Calculated properties

r2SCAN+rVV10 run on slab of Si(110) whose top-layer atoms are each capped with one H, etch step (*Si)(*SiH)2SiH + H2O2(g) → (*Si)(*SiH)2Si(OH) + H2O(g) (H2O2 replacing H), simulation cell of 1.25 nm² finished: d(Si–O) of the new bond in the product = 1.66 Å
DFT-PBEsol run on GaN(10-10), with one NH2 on each top Ga and one H on each top N, band of the antisymmetric N-H stretch of weakly hydrogen-bonded NH2 bonded to Ga (4 modes per cell) at the reacting site before the step N-H* + HfCl4 → N-HfCl3* + HCl, 1.0 nm² cell finished: average length of the stretching bonds = 1.027 Å
TASK run on V_O with NH added, near the amorphous HfO2/amorphous In2O3 interface, a-In2O3 side of interface 1, d = 2.4 Å (remark: one site in one model; the glass itself may hold the carrier; the passivant doesn't stay bonded at the defect; the defect moves or rebonds away from this site; includes a wider rearrangement of the stack; the same calculation in HSE06 missed its lab check) finished: +6/+5 trap level above the valence band edge of amorphous In2O3 = 0.39 eV, +5/+3 trap level above the valence band edge of amorphous In2O3 = 0.64 eV
DFT-r2SCAN run on amorphous In-Ga-Zn-O (In:Ga:Zn = 3:2:1), O atom (bonded to 4 In; 3.38 Å from the defect) at an O vacancy with one H 2.4 Å away (charge -1; as H on metal; the missing O was bonded to 1 In, 1 Ga and 2 Zn; the metals nearest to the vacant site are In at 1.7 Å, In at 1.9 Å, Ga at 2.5 Å, In at 2.5 Å and In at 3.4 Å) (remark: not checked against measurements; a learned potential made the glass; it may ionize in a larger cell; metals trap two of the electrons, and in HSE06 such forms are almost never as stable as charge +1; without the cell's charged background, about 0.2 eV higher per unit of positive charge; with the core hole its sign may differ) finished: initial-state O 1s core-level shift (CLS) from the mean O binding energy in the defect-free film = 0.25 eV, O 1s binding energy shift in the initial-state approximation, relative to the same atom without the defect = 0.00 eV